First-principles data

Compound	Method	d$_{TS}$(Rh-C), breaking bond [Å]	ν$_{imag}$ of the transition state (magnitude, slab frozen) [cm⁻¹]	q$_{Bader}$(ads) at the TS [e]	ΔE$_{ZPE}$‡ for the forward reaction [eV]
the reaction RhCl(CO)* → RhCl* + CO* on Rh(211)	rev-vdW-DF2	2.57	77	-0.41	-0.01